Calculated properties

formula, case, theory, remark, shortest bond length N-Ta [Å], longest bond length N-Ta [Å], bond length N-Mo (to the adsorbate) [Å]
"distorted, bare (100) slab of cubic TaN", "surface N atom (bonded to 5 Ta, and to Mo of the adsorbate; 0.5 Å below the adsorbate-free surface's top heavy atom) beside reacted MoF6 (split into F5Mo (on N and Ta) and F (on Ta)), surface coverage 0.65 nm⁻²", r2SCAN+rVV10, "the thin slab distorts; the surface is metastable, as it has a lower form; other products may be lower", 2.11, 2.28, 2.27